Simulation summary

BaMnSb in No. 129 by PBEsol (remark: not the ground state) => C<sub>13</sub> 30.80 GPa, C<sub>33</sub> 54.48 GPa, C<sub>44</sub> 11.91 GPa, maximum atom-resolved spin moment 3.760 μ_B, Poisson's ratio from the Hill-averaged bulk and shear moduli 0.307, longitudinal sound velocity v<sub>l</sub> (polycrystalline) 3.251 km/s
HfMoN<sub>2</sub> in No. 174 by r²SCAN+SOC => atomic volume 11.5 Å³ per atom
CHf<sub>2</sub>N<sub>2</sub>Nb in No. 44 by WC => N(E) within ~0.2 eV of E<sub>F</sub> 0.316 states/eV per atom
BaIrO<sub>6</sub>Rh in No. 149, ε_[0001] = +0.5%, uniaxial by r2SCAN => lattice parameter a 5.270 Å, c-axis lattice parameter 5.594 Å, volumetric mass density 6.521 g cm⁻³, mean NN distance 2.018 Å, minimum distance from Ir to its nearest neighbors 1.928 Å, maximum distance from Ir to its first-shell neighbors 1.928 Å
AgO<sub>2</sub>Sr in No. 123 by SevenNet-l3i5 (machine-learned potential) => isotropic shear modulus μ (Hill approximation) 41.55 GPa, isotropic Young's modulus in the Voigt–Reuss–Hill (VRH) scheme 107.0 GPa, C<sub>11</sub> 221.6 GPa, C<sub>12</sub> 79.11 GPa, C<sub>13</sub> 21.71 GPa, C<sub>33</sub> 122.5 GPa
Ni2PtCo in P4/mmm by HSE06 (remark: doubtful: the cell isn't fully relaxed) => polycrystalline shear wave velocity 2.575 km/s, Debye temperature derived from elastic moduli 367.2 K
Mo3WO12 in Cm, at 4 GPa by optB86b-vdW => computed E<sub>g</sub> (direct) 1.179 eV
β-Sn, +2% biaxial strain parallel to (110), zero out-of-plane strain by PBEsol => computed band gap 0.00 eV [experiment: unstrained Sn (I41/amd): band gap 0 eV (a metal, no gap)]
ZnCdTe2 in Pmc21 by PBEsol (remark: without LO-TO splitting) => ω<sub>max</sub>(Γ) 179 cm^-1
wurtzite AlN in No. 186, [0001]–[1-100] shear strain: +2.25% by HSE06 => computed band gap 5.62 eV [experiment: unstrained AlN (adamantine, P63mc): band gap 6.2 eV (300 K)]
Te<sub>3</sub>Y<sub>2</sub> in No. 167 by r2SCAN => computed E<sub>g</sub> (direct) 1.659 eV
rhombohedral KNbO3 in R3m, +0.8% biaxial strain in the (11-20) plane by MS0 => ΔE vs. the undeformed cell 0.906 meV atom⁻¹, mean biaxial stress (tension positive) 1.700 GPa